DFT results

formula	symmetry	case	functional	result
S1 Se1 W1	-	free-standing 2D crystal	HSE06@PBE	computed band gap 2.4 eV
SnS$_{2}$ (stannic sulfide)	-	free-standing 2D crystal, two layers, parallel, S over Sn	HSEsol	computed band gap 2.1 eV
CdCl4Mg	C2/m	-	SevenNet-0+D3(BJ) (machine-learned potential)	volume 24 Å³ per atom
SnSb2Te4	-	sheet, two layers, parallel, Te over Sb	LDA	electron affinity 4.7 eV
Cd1 S1 Se1 Zn1	Pmm2	3 + 3 superlattice	PBE	mean electron mass 0.10 electron masses
HfZrSnSiO8	Pmm2	2 + 2 superlattice	PBE	energy of formation -2.7 eV per atom
potassium thallium lead iodide (KTlPb$_{2}$I$_{6}$)	C2/m	2 + 2 superlattice	PBEsol	mean electron mass 0.36 electron masses
ZnSiS3	Cc	-	PET-OMAD-S+D3(BJ) (machine-learned potential)	volume 19 Å³ per atom